ZrPt₂S₃Se₃ [P3m1]; M06-SX; theoretical smallest valence-to-conduction band gap at the same k-point: 1.695 eV
MgGa2PbN4 [Pmm2]; PBEsol+D3 (remark: doubtful: the gap is so narrow that the bands may be crossed or inverted); theoretical smallest valence-to-conduction band gap at the same k-point: 0.033 eV
MgCdHg2Se4 [Pm]; DD-r²SCANH+SOC; theoretical smallest valence-to-conduction band gap at the same k-point: 1.243 eV
Cu₂SnS₃ [Imm2]; HSEsol (remark: doubtful); theoretical smallest valence-to-conduction band gap at the same k-point: 0.593 eV
α-NaFeO2-type SrHfN₂; WC; theoretical smallest valence-to-conduction band gap at the same k-point: 0.832 eV
Na₅InO₄ [P2/m]; HSE06; theoretical smallest valence-to-conduction band gap at the same k-point: 3.006 eV
K5CuO2Te [P4/mmm]; GW (G₀W₀@HSE06); theoretical smallest valence-to-conduction band gap at the same k-point: 2.964 eV
KZn₂BO₃Cl₂ [R32], +1.5% biaxial strain in (0001), no Poisson relaxation; HSE06; theoretical smallest valence-to-conduction band gap at the same k-point: 5.847 eV; energy relative to the unstrained structure: 3.828 meV per atom; half-trace of the in-plane stress tensor (compression negative): 1.887 GPa
SbN₉ [R3̄], at a pressure of 2 GPa; evGW@r²SCAN; theoretical smallest valence-to-conduction band gap at the same k-point: 4.874 eV
In2Ti2O7 [C2/m], -3% biaxial strain in the (001) plane; CAM-B3LYP+SOC; theoretical smallest valence-to-conduction band gap at the same k-point: 8.056 eV; energy relative to the unstrained structure: 18.49 meV per atom; half-trace of the in-plane stress tensor (compression negative): -7.405 GPa
Ca₂SnTe₃ [Immm], -1% uniaxial strain parallel to [010]; MGGAC; theoretical smallest valence-to-conduction band gap at the same k-point: 1.620 eV
LaYO₃ [P3̄m1], at a pressure of 7.5 GPa; AM05; theoretical smallest valence-to-conduction band gap at the same k-point: 3.934 eV
Ca₃Ga₂O₆ [I4/mmm], at a pressure of 9 GPa; DD-r²SCANH; theoretical smallest valence-to-conduction band gap at the same k-point: 5.802 eV
AlB₂PAs₂ [Imm2]; HSE06; theoretical smallest valence-to-conduction band gap at the same k-point: 2.096 eV
Mg4ZnO5 [I4/mmm], at 3 GPa; PBEsol+D3(BJ); theoretical smallest valence-to-conduction band gap at the same k-point: 3.821 eV
BeCuGaSe₃ [Cm]; r2SCAN; theoretical smallest valence-to-conduction band gap at the same k-point: 1.049 eV
SrBi2O4 [C2/m]; HSE06+D3(BJ); theoretical smallest valence-to-conduction band gap at the same k-point: 3.819 eV
BaYCuSe₃ [Cmcm]; PBEsol; theoretical smallest valence-to-conduction band gap at the same k-point: 1.132 eV
Cs₂AgRhH₆ [P3̄m1]; evGW0@r²SCAN; theoretical smallest valence-to-conduction band gap at the same k-point: 4.716 eV
NaAgCdSnS₄ [I4̄]; HSE06; theoretical smallest valence-to-conduction band gap at the same k-point: 2.021 eV
Mg₂STe [R3̄m]; HSE06; theoretical smallest valence-to-conduction band gap at the same k-point: 1.810 eV
Cu₂TiF₆ [P3̄1m]; r²SCANh; theoretical smallest valence-to-conduction band gap at the same k-point: 1.617 eV
InAlPAs [Pmm2], +1.5% uniaxial strain parallel to [001]; HSE06; theoretical smallest valence-to-conduction band gap at the same k-point: 1.589 eV; energy relative to the unstrained structure: 1.183 meV per atom; uniaxial normal stress (compression negative): 1.062 GPa
BaAlGaSe4 [Ama2], -3% uniaxial strain along [001]; DD-RSH-CAM; theoretical smallest valence-to-conduction band gap at the same k-point: 4.106 eV
CdIn₂SiO₆ [R3], in the ZnIn₂SiO₆ lattice; B3LYP; theoretical smallest valence-to-conduction band gap at the same k-point: 4.135 eV
BaSrSn [P4/nmm], in the BaCaSn lattice; HSE06; theoretical smallest valence-to-conduction band gap at the same k-point: 0.336 eV
Cs2PdS2 [Immm]; HSE06; theoretical smallest valence-to-conduction band gap at the same k-point: 2.634 eV; directional harmonic mean hole mass ⟨1/m_h*⟩⁻¹: 1.243 m0
MgBeZn₂O₄ [P3m1]; PBEsol; theoretical smallest valence-to-conduction band gap at the same k-point: 1.746 eV
CuAu-type CuInS₂; TPSSh; theoretical smallest valence-to-conduction band gap at the same k-point: 0.787 eV; vs experiment: CuInS2 (chalcopyrite, I-42d): band gap 1.53 eV (300 K)
SnHf₂S₂Se₄ [C2]; r2SCAN; theoretical smallest valence-to-conduction band gap at the same k-point: 0.856 eV
ZnGeO3 [Amm2]; GW (G₀W₀@r²SCAN); theoretical smallest valence-to-conduction band gap at the same k-point: 4.095 eV
Al₂PTaO₈ [Cmmm]; M06-SX; theoretical smallest valence-to-conduction band gap at the same k-point: 3.701 eV